{"compound": "rhombohedral lanthanum aluminate", "system": "Ca-Ca pair (Ca_La–Ca_La), in its lowest form at each charge", "method": "DD-r²SCAN", "remark": "rough, as the host's stress is far from linear; not checked against measurements", "shift per unit pressure of the (0/-1) defect level measured from the valence band edge, ET − EV [meV/GPa]": -18, "∂(E_CBM − ε(0/-1))/∂P [meV/GPa]": 10}